| Crystal | System | Method | Remark | Result |
|---|---|---|---|---|
| splitting of CH2CCH* into CH2* and CHC* on the NiAl(100) surface with aluminum as the outermost layer | - | rev-vdW-DF2 | - | breaking C–C bond length in the transition state 2.05 Å; transition-state imaginary-mode wavenumber with immobile slab atoms, sign dropped 393 cm-1; net Bader charge of the adsorbate at the transition state -3.16 e; zero-point energy correction to the forward activation energy -0.10 eV |
| an SnS-type monolayer of PbGeSSe (Ge and Se above, Pb and S below) | relaxed from a polar start | DFT (PBEsol) | not checked against measurements | mean effective charge of a metal cation over its polar off-centre shift 5.1 e |